At the ωB97X-D3(BJ) level, gaseous BEtCl (name: chloro(ethyl)boron) shows a Hirshfeld atomic charge of B of 0.09 e, an ethyl ligand charge (Hirshfeld) of -0.04 e, a Hirshfeld atomic charge of Cl of -0.05 e, an integrated spin density on the B atom (Hirshfeld partitioning) of 0.74, a Hirshfeld spin population on the ethyl ligand of 0.13 and an integrated spin density on the Cl atom (Hirshfeld partitioning) of 0.13.

According to PBEsol on HSE06 geometries, a vacancy of La next to a vacancy of O in hexagonal La2O3 [P-3m1] (charge -2, spin 1/2, on the O site with 4 La at a mean 2.39 Å, about Cs symmetry, nucleus: La with 6 O at 2.31 to 2.83 Å, with the most spin) has a N↑ − N↓ in the atom's Voronoi cell of 0.209 electrons.

At the HSE06 on r2SCAN+rVV10 geometries level, the nonpolar orthorhombic Pbcn polymorph of HfO2 at cation fractions of 6.25% Gd and 6.25% Ta (fully relaxed Hf28Gd2Ta2O64 supercell, one special quasi-random structure) (remark: not checked against measurements; 4f levels left out) shows an E_HOMO − E_HOMO(polar Pca2_1 phase), anion-aligned of -0.35 eV and a conduction-band offset relative to the polar Pca21 phase (anion-aligned) of 0.16 eV.

At the RPBE level, H2O adsorbate on the clean (110) surface of niobium (coverage 0.81 per nm², reacted: split into OH (on Nb) and H (on Nb), 1 O-H bond opened) (remark: the same calculation in r2SCAN+rVV10 missed its lab check; other products may be lower) shows an energy of reactive adsorption from the gas phase, negative for exothermic adsorption of -2.34 eV.